First-principles data

[r²SCAN+rVV10] clean c-TaN(100), distorted, acetic acid adsorbed, 1.54 nm² cell (remark: a structure isn't fully relaxed; the ideal slab's distortion is peculiar to this cell): shortest distance from the molecule's C to the surface's Ta = 2.10 Å, shortest distance from the molecule's O to the surface's Ta = 2.04 Å, elongation of the molecule's most stretched C-O bond on adsorption = 16 %, net Bader charge of the adsorbed molecule = -0.97 e